Computed values

## Cd2SnHg3Te6 (Cm)
DFT (PBEsol) results
near-Fermi-level density of states (DOS, window half-width ≈ 0.4 eV): 0.371 states/eV per atom